Ba2RuNbO6 in P4/mmm, tetragonal by PBEsol => DOS within ~0.4 eV of E_F 0.311 states/eV per atom, spin polarization near the Fermi level -18.06 %, largest single-site spin moment (m_max) 0.746 μ_B